Calculated properties

With r²SCAN, we obtain for Zn3MnSe4 [I-42m] a square root of the per-axis mean-square displacement (MSD) of Zn at 298 K of 0.115 Å, a square root of the per-axis mean-square displacement (MSD) of Mn at 298 K of 0.115 Å and a square root of the per-axis mean-square displacement (MSD) of Se at 298 K of 0.100 Å.